orthorhombic tridymite (SiO2) in C2221, orthorhombic, (110) surface, 4.4 Å thick film by r2SCAN+D3(BJ) => valence band maximum below the vacuum level 8.8 eV; vs experimental value: SiO2 (amorphous): ionisation energy 9.4 eV
RbKSn2O3 in R-3m, rhombohedral, neutral vacancy on the O sublattice (V_O), 28-atom supercell, +1% in-plane biaxial strain, (0001)-oriented in the ordered crystal's frame, pure-element reservoirs by LAK (remark: doubtful: it includes the strain energy of another functional's geometry) => energy of formation 4.5 eV
(010) ordered Hf0.5Zr0.5O2 surface in Pmmn, orthorhombic, 8.9 Å thick film by r2SCAN => valence band maximum below the vacuum level 5.3 eV
HfZrCSe in R3m, rhombohedral, biaxially strained by -2.4% in the (0001) plane by PBE => near-Fermi-level density of states (DOS, window half-width ≈ 0.4 eV) 0.312 states/eV per atom
zircon-type YAsO4 by PBE => elastic constant C44 59.35 GPa, Poisson's ratio (Voigt–Reuss–Hill average) 0.309, isotropic aggregate VP 6.467 km/s, transverse wave speed cT in a polycrystalline solid 3.400 km/s, Debye temperature derived from elastic moduli 474.8 K
KLiSnN2 in P-4m2, tetragonal by r2SCAN => lattice parameter along the a axis 3.701 Å, unit-cell parameter c 6.256 Å
Pb6Te2SSe3 in Cm, monoclinic by r2SCAN (remark: doubtful) => me* 0.21 m_e
ordered W0.5Mo0.5Te2 in P21/m, monoclinic by LDA => near-Fermi-level density of states (DOS, window half-width ≈ 0.4 eV) 0.322 states/eV per atom
(010) CaHfPt2 surface in Amm2, orthorhombic, 8.5 Å thick film by PBEsol => WF 3.1 eV
Zr2WMoS8 in P3m1, neutral S vacancy (site 6 of 8), 36-atom cell, from the pure elements by RPBE (remark: doubtful: it includes the strain energy of another functional's geometry) => energy of formation 1.7 eV
Nb4V2C3N3 in C2/m, (100) surface, 9.1 Å film by PBE => near-Fermi-level density of states (DOS, window half-width ≈ 0.2 eV) 0.449 states/eV per atom
(001) RhCo surface in C2/m, monoclinic, 11.8 Å thick film by r2SCAN => near-Fermi-level density of states (DOS, window half-width ≈ 0.2 eV) 0.993 states/eV per atom, spin polarisation in the vicinity of the Fermi level -51.55 %, largest atomic spin magnetic moment 2.205 Bohr magnetons
willemite-II Si3N4, neutral vacancy on the N sublattice (V_N), 28-site supercell, μ_Si at the Si-rich limit by PBE => energy of formation 3.4 eV
VWN2 in Imm2, orthorhombic, neutral vacancy on the N sublattice (v_N), 32-atom supercell by PBEsol => near-Fermi-level density of states (DOS, window half-width ≈ 0.4 eV) 0.438 states/eV per atom
ScInAl2O6 in Cm, monoclinic by PBEsol => mean bond length at the In site for 4-fold coordination 2.129 Å, mean bond length at the Sc site for 4-fold coordination 1.938 Å
InAlNSb in P3m1, trigonal by PET-OMat-S (machine-learned potential) => volume 22 Å³ per atom
(100) Al3PAs2 surface in I-4m2, tetragonal, 6.0 Å thick film by r2SCAN => E_surf 1.0 J/m2
In2Ga3AlN6 in P3m1, trigonal, C atom occupying a N lattice site (C_N) (site 3 of 6), 1/24 substitution by PBEsol => lattice parameter along the a axis 3.275 Å, unit-cell parameter c 16.22 Å, mean distance between the dopant and its 4 nearest neighbours 2.022 Å, ΔV/V (per-atom volumes) 0.210 %
(0001) ordered W0.75Mo0.25 surface in R-3m, rhombohedral, 3.7 Å thick film by PBE => WF 4.0 eV
Re3S4Cl in P-1, triclinic, 2D sheet, 2-layer slab by LDA => electron affinity 5.5 eV
(10-10) ordered Hf0.5Zr0.5C surface in R-3m, rhombohedral, 5.7 Å thick film by LDA => WF 3.9 eV
ordered Cd0.2Mg0.8Se0.2Te0.8 in R-3m, rhombohedral, Bi atom occupying a Te lattice site (Bi_Te) (next to 3 Cd and 3 Mg), 1/12 substitution by PBEsol => near-Fermi-level density of states (DOS, window half-width ≈ 0.4 eV) 0.181 states/eV per atom
CdHgS2 in R3m, (11-20) surface, 4.2 Å film by PBE0@PBE => calculated direct gap Eg,dir 3.176 eV
ScInGaN3 in P3m1, trigonal by PBEsol => bulk modulus K 204 GPa